harmonic transition-state theory on RPBE//rev-vdW-DF2 run on H abstraction from adsorbed Rh(acac)3, giving Rh(CH3C(O)CHC(CH2)O)(acac)2* and H*, on rhodium(211) bearing an H precoverage of 10.1 nm⁻², 1.78 nm² cell, acac: acetylacetonate (remark: may be too fast, as any rise to the separated fragments isn't counted; the reactant is unbound in this method, so this means little) finished: 200 °C forward rate constant, log10(k/s⁻¹) = 5.5, 300 °C forward rate constant, log10(k/s⁻¹) = 6.8, 400 °C forward rate constant, log10(k/s⁻¹) = 7.7
r²SCAN+rVV10 run on α-cristobalite SiO2(101) with 4.9 single silanols per nm², surface O atom (bonded to Si, and to Sb of the adsorbate; 0.4 Å below the adsorbate-free surface's top heavy atom) beside the adsorbed product of the step O-H* + SbBr3 → O-SbBr2* + HBr, coverage 0.61 per nm² (remark: the product may have lower forms) finished: length of the O–Si bond = 1.60 Å, bond length between surface O and adsorbate Sb = 1.93 Å
RPBE//rev-vdW-DF2 run on Cl loss from Ta(CH3)3Cl2* to give Ta(CH3)3Cl* and Cl* on the Si-terminated (10-12) facet of TaSi2 already carrying 11.8 Si adatoms per nm², in-plane cell area 1.53 nm² (remark: no saddle, as the path falls straight to the products; the top lies below the separated reactants or products) finished: apparent barrier along the proposed path, referenced to the gas-phase reactant = 0.36 eV
r2SCAN run on amorphous In-Ga-Zn oxide (In:Ga:Zn = 1:3:6), Zn atom (bonded to 4 O; to 5 O without the defect; 3.82 Å from the defect) at interstitial H (charge -1; as H on metal; nearest metals Zn at 1.7 Å, Zn at 1.7 Å, Ga at 2.9 Å, Zn at 3.1 Å and Ga at 3.4 Å) (remark: such values missed their lab check; a learned potential made the glass; usually not the lowest form at this charge) finished: ⁶⁷Zn NQCC (C_Q) = 50.0 MHz, asymmetry parameter η of the electric field gradient tensor = 0.05
DD-PBE0 on HSE06 geometries run on θ-Al2O3 [C2/m], nitrogen–fluorine defect pair (N_O–F_O), charge -1, spin 1/2, on the O site with 3 Al at a mean 1.83 Å and the O site with 4 Al at a mean 1.93 Å, about C1 symmetry, nucleus: Al with 4 O at 1.78 to 1.85 Å, 2.6 Å from the atom with the most spin (remark: this charge is never the stable one; the isotropic part lacks core polarization) finished: ²⁷Al Fermi contact coupling A_iso = 245 MHz, axial part b of the aluminum-27 hyperfine interaction (A∥ = A_iso + 2b) = 18.0 MHz
HSE06 on r²SCAN geometries run on non-crystalline Ga-Zn oxide of metal composition Ga:Zn = 1:1, Ga atom (with a share of the trapped electrons; neighbours O at 1.87, 1.89 and 2.07 Å; nearest metal Ga at 2.54 Å; 4.54 Å from the defect) at interstitial H (charge -1; as a hydroxyl; nearest metals Ga at 2.4 Å, Ga at 2.6 Å, Zn at 2.7 Å, Ga at 2.8 Å and Ga at 2.8 Å) (remark: such values missed their lab check; a learned potential made the glass; metals trap two of the electrons) finished: gallium-71 quadrupolar coupling C_Q = 27.2 MHz, asymmetry parameter η of the electric field gradient tensor = 0.75
harmonic transition-state theory on RPBE//rev-vdW-DF2 run on HCOOH(ads) → HCOO(ads) + H(ads) on acetylacetonate-covered Ir(111) (3.1 ligands/nm²), 1.61 nm² cell, acac: acetylacetonate (remark: the layer rearranges into a lower form than its reference; the layer has a lower arrangement that the search missed; counts from the reactant's rearranged layer; the top may be too high, as its layer is in a higher form than the reactant's; the search may have missed a lower arrangement of the layer) finished: 200 °C forward rate constant, log10(k/s⁻¹) = -8.4, 300 °C forward rate constant, log10(k/s⁻¹) = -4.9, 400 °C forward rate constant, log10(k/s⁻¹) = -2.4
r²SCAN + one-dimensional multiphonon theory with HSE06 coupling run on hexagonal La2O3, carbon substituting for oxygen, total magnetic moment 0 μB for q = +6 and 1 μB for q = +5, metastable configuration at q = +6 (remark: one charge is never the lowest (negative U); an unsure charge correction; the host also self-traps holes; other routes probably dominate; the repulsion is overstated; such values missed their lab check badly, and real capture can be far faster) finished: hole trapping cross-section at room temperature, direct multiphonon mechanism, trap charge +5 before capture = 1.4e-24 cm²
r²SCAN+rVV10//rev-vdW-DF2 run on SiF3CH3* dissociation to SiF2CH3* + F* over Si-terminated HfSi(210) (lattice constants b < c < a) (remark: not checked against measurements) finished: energy change of the surface reaction, each species adsorbed on its own = -0.44 eV
rev-vdW-DF2 run on ligand-release step Mo((CH3)3CN)2(N(CH3)2)2_ads → Mo((CH3)3CN)(N(CH3)2)2_ads + (CH3)3CN_ads on Zn-precovered Mo(110) (14.3 Zn per nm²), in-plane cell area 1.75 nm² (remark: this method missed its lab check on clean surfaces' barriers; it binds differently on the clean surface) finished: ETS(covered) − ETS(clean), both relative to the gas phase = 5.14 eV
a mean-field microkinetic model on rev-vdW-DF2 (worse than guessing on published processes) run on Ru-on-Ru(10-11) thermal ALD (precursor: Ru(ethylbenzene)(1,3-butadiene), reactant: NH3), doses: 10 Pa for 2 s then 100 Pa for 10 s, with 5 s purges, PhEt: ethylbenzene (remark: this model missed its lab check; the precursor already loosens a ligand as it lands; the model has no sink for the precursor's carbon, so any that stays limits growth; no growth of Ru, with solid C favoured; that may be false, as this functional puts deposition too far uphill) finished: net Ru GPC at 100 °C = 0.00 atoms/nm², net Ru GPC at 200 °C = 0.00 atoms/nm², net Ru GPC at 300 °C = 0.00 atoms/nm²
RPBE//rev-vdW-DF2 run on SiH2Cl2* → SiHCl2* + H* on Co/Si-terminated CoSi(100) with 2.6 acac per nm², 1.56 nm² cell, acac: acetylacetonate finished: Ea of the reverse step, with the products adsorbed apart as the reference = 1.44 eV
r2SCAN run on AlN [P6_3mc], Y on Al's site at the perfect basal screw dislocation, Burgers vector 1/3⟨11-20⟩, line along ⟨11-20⟩, core structure: shuffle set, in the middle of a six-membered ring, one defect per 12.4 Å of line (remark: this method missed its lab check in Si) finished: binding energy to the dislocation (positive = attractive) at a Fermi level 0.28 eV above the VBM = 2.10 eV, binding energy to the dislocation (positive = attractive) at a Fermi level 4.6 eV above the VBM = 2.10 eV
r²SCAN ΔSCF on HSE06 geometries run on amorphous InGaZn4O7 with an amorphous HfO2 overlayer, Zn atom (bonded to 3 O at 1.86 to 1.91 Å; 2.9 Å from the defect's centre; 5.9 Å into the amorphous InGaZn4O7 from the interface) at an O vacancy (charge +2; 5.5 Å into the amorphous InGaZn4O7 from the interface) in a stack (remark: atoms' shifts narrowly missed their lab check; one small model of the interface; includes a wider rearrangement of the stack) finished: Zn 2p BE shift (reference: mean peak position inside the amorphous InGaZn4O7, defect absent) = 1.10 eV
r²SCAN on HSE06 geometries run on bixbyite In2O3, fluorine–zinc defect pair (F_i–Zn_In), charge -1, spin 1/2, on the In site with 6 O at a mean 2.18 Å, about C1 symmetry, nucleus: In with 6 O at 2.13 to 2.27 Å, 2.27 Å from the atom with the most spin (remark: the isotropic part lacks core polarization) finished: ¹¹⁵In isotropic hyperfine constant = -75.8 MHz, ¹¹⁵In anisotropic HF coupling A_aniso (A∥ = A_iso + 2A_aniso) = -2.35 MHz
HSE06 run on H_i point defect near the interface of a-La2O3 on a-SiO2, 2.4 Å from interface 1 in a-SiO2, bonded to 1 O for q = +1 and to 1 Si for q = -1 (remark: one site in one model; includes a wider rearrangement of the stack; not converged with the cell's size; this method missed its lab check; includes rebonding) finished: mass-weighted displacement ΔQ between charge states +1 and -1 = 15.2 amu^½ Å